According to optPBE-vdW, Te$_{2}$PtS$_{6}$ (C2/m, monoclinic) (+0.75% uniaxial strain along [010]) has a theoretical minimum direct band gap of 0.715 eV.
At the PBEsol level, BaLuTe$_{2}$F (P4/mmm, tetragonal) shows a theoretical minimum direct band gap of 0.739 eV.